Simulation summary

LDA predicts that Nb2HfCN2 [I4/mmm] has a volume of 10.8 A^3/atom.